First-principles data

Within HSE06, Ba3CaRh2O9 (C2/c) is found to have a theoretical band gap of 0.85 eV.

Within r²SCAN, ScHfRuRh (F-43m) is found to have a states at the Fermi level per eV per atom of its element (Sc 3d) of 0.17, a states at the Fermi level per eV per atom of its element (Hf 5d) of 0.25, a states at the Fermi level per eV per atom of its element (Ru 4d) of 0.21 and a states at the Fermi level per eV per atom of its element (Rh 4d) of 0.25.

Within r2SCAN+rVV10, MnTiTe4 (C2/m) is found to have a log moment slope with log volume of 0.43 and a hydrostatic bulk modulus of 31.7 GPa.

Within r²SCAN, Cr2NiIr (P4/mmm) is found to have a sizes of spin moments (with spin-orbit coupling, Cr) of 2.50 μB.

ordered Cs1.5Na0.5ZnCl4 (P-3m1) was studied in r2SCAN+rVV10 shifted to the HSE06 gap, where its refractive index at 589 nm (across c) equals 1.66 and its refractive index at 589 nm (along c) equals 1.68.

Within r²SCAN, Mg8IrSn2 (Immm) is found to have a theoretical band gap with spin-orbit coupling of 0.00 eV.

LaRh3BAs (Cmcm) was studied in r²SCAN, where its resistivity times mean free path along worst axis equals 33.2 ×10⁻¹⁶ Ω m².

Within r²SCAN, NiCo2IrSe8 (P2/m) is found to have a net magnetic moment of 0.10 μB/atom.

TiNbPdAl (P4mm) was studied in r²SCAN, where its net magnetic moment equals 0.00 μB/atom.

Within r²SCAN, CuCrO4 (C2/c) is found to have a net magnetic moment of 0.00 μB/atom.

Y2Pt5Ga4 (Fmmm) was studied in r²SCAN, where its mean Bader charge (Y) equals 1.86 e, its mean Bader charge (Pt) equals -1.11 e and its mean Bader charge (Ga) equals 0.45 e.

RuC4O4F6 (P-1) was studied in r2SCAN+rVV10, where its other spins edge below the valence band top equals 0.44 eV and its other spins edge above the conduction band bottom equals 0.96 eV.

Within r²SCAN, Cu2MnSiS4 (I-42m) is found to have a volume of 18.4 Å³/atom.

Within r²SCAN, Hf2AuC (R-3m) is found to have a formation energy of -0.79 eV/atom.

tetragonal perovskite BiCoO3 was studied in r2SCAN+U, where its hole mass (in the ab plane) equals 0.95 m_e and its hole mass (along c) equals 5.2 m_e.

C32H28F6N8O4Zn (P-1) was studied in r2SCAN+rVV10, where its bulk over shear modulus equals 2.42, its longitudinal sound speed equals 3.73 km/s, its transverse sound speed equals 1.93 km/s, its mean sound speed equals 2.16 km/s, its Debye temperature equals 302 K and its minimum lattice thermal conductivity equals 0.93 W/(m K).

Within r2SCAN+U, MnReF6 (R-3) is found to have an effective density of valence states at 300 K of 2.7e+21 per cm³, a distance to the next valence band of its spin of 0.00 eV and a distance to the valence top of the other spin of 0.96 eV.

Within r2SCAN+rVV10, CsPaAt6 (R-3m) is found to have a field gradient Vzz (At) of 30.3 ×10²¹ V/m² and a field gradient's asymmetry (At) of 0.44.

Na3IrO4 (Cmmm) was studied in r²SCAN, where its elastic constant (C11) equals 128 GPa, its elastic constant (C12) equals 62.8 GPa, its elastic constant (C13) equals 59.4 GPa, its elastic constant (C22) equals 118 GPa, its elastic constant (C23) equals 41.9 GPa and its elastic constant (C33) equals 235 GPa.

Within r²SCAN, Cs3Rb2CeF9 (P-3m1) is found to have an energy above hull of 59 meV/atom, a cohesive energy of 4.30 eV/atom and a density of 3.85 g/cm³.

Within r²SCAN, SrAgAu2Ga (I-4m2) is found to have a states at the Fermi level of 0.32 per eV per atom.

Within r²SCAN, Sr2Pt4In3Bi (P-4m2) is found to have a states at the Fermi level per eV per atom of its element (Sr 4d) of 0.29, a states at the Fermi level per eV per atom of its element (Pt 5d) of 0.24, a states at the Fermi level per eV per atom of its element (In 5s) of 0.084, a states at the Fermi level per eV per atom of its element (In 5p) of 0.39, a states at the Fermi level per eV per atom of its element (Bi 6s) of 0.048 and a states at the Fermi level per eV per atom of its element (Bi 6p) of 0.41.

FePd6Bi (Fm-3m) was studied in r²SCAN (remark: metallic, and in good metals electrons carry most of the heat), where its bulk over shear modulus equals 2.85, its longitudinal sound speed equals 4.48 km/s, its transverse sound speed equals 2.19 km/s, its mean sound speed equals 2.46 km/s, its Debye temperature equals 292 K and its minimum lattice thermal conductivity equals 0.78 W/(m K).

AlHSe (Pnnm) was studied in r2SCAN+rVV10, where its mean electron effective mass equals 0.70 m_e.